Calculated properties

| crystal | method | remark | result |
|---|---|---|---|
| Σ57 (871)[-111] symmetric tilt grain boundary in fcc Al | r2SCAN | may depend on the cell's size | minimum Al-Al distance 2.59 Å |
| the Σ11 (113)[1-10] symmetric tilt grain boundary in CsCl-type RuAl | r2SCAN | - | minimum Al-Al distance 2.78 Å; d_min(Al-Ru) 2.41 Å; minimum Ru-Ru distance 2.49 Å |
| Σ9 (552)/(-1-12)[1-10] asymmetric tilt grain boundary in CsCl-type NiAl | r2SCAN | may depend on the cell's size | minimum Al-Al distance 2.53 Å; d_min(Al-Ni) 2.23 Å; minimum Ni-Ni distance 2.38 Å |
| the Σ59 (7-13)[11-2] symmetric tilt grain boundary in CsCl-type IrAl | r2SCAN | - | minimum Al-Al distance 2.58 Å; d_min(Al-Ir) 2.41 Å; minimum Ir-Ir distance 2.51 Å |
| Σ75 (7-51)[11-2] symmetric tilt grain boundary in CsCl-type RhAl | r2SCAN | - | minimum Al-Al distance 2.51 Å; d_min(Al-Rh) 2.35 Å; minimum Rh-Rh distance 2.72 Å |